When BaMoPO₆ (P3̄1c) is calculated with PBEsol+DMFT, the max. long-lived d moment (PM state) is 0.907 μB and the largest instantaneous d-shell magnetic moment is 1.653 μB.